Calculated properties

crystal & system & theory & d(C_ads–Ru_surf), shortest [Å] \\
\hline
atomic C adsorbed on Ru(0001) precovered with 5.9 I per nm² & 1.02 nm² cell & rev-vdW-DF2 & 1.86 \\